LDA gives Al₃GaO₄ (#5) (remark: doubtful: it includes the strain energy of another functional's geometry) a formation energy of -2.5 eV/atom.
HSE06 predicts that La2YSn (P4/mmm) has an elastic-constant Debye temperature TD of 220.1 K.
PBEsol gives GeMg₃N₃ (#148) (remark: without LO-TO splitting) a highest Γ-point phonon frequency of 735 1/cm.
PBEsol gives CdS₅SeZn₅ (#156) a wavenumber of the lowest-lying optical phonon at the Brillouin zone centre (negative if imaginary) of 33.67 1/cm.
r²SCAN gives CdF₆GaIn (#149) (ε_biax = +3.6% in the (0001) plane) a wavenumber of the lowest-lying optical phonon at the Brillouin zone centre (negative if imaginary) of 50.58 1/cm, a relative permittivity εr (electronic contribution, averaged over directions) of 2.702 and a mean long-wavelength refractive index of 1.644.
PBEsol gives SrSn5Te6 (C2/m) a bulk modulus B0 of 44 GPa.
r²SCAN predicts that Au₆CoFe₂Zr₃ (#12) (remark: without LO-TO splitting) has a highest Γ-point phonon frequency of 215 1/cm.
r²SCAN gives CdZn2HgSeTe3 (Cm) (-1% biaxial strain in the (001) plane) (remark: without LO-TO splitting) a highest Γ-point phonon frequency of 185 1/cm.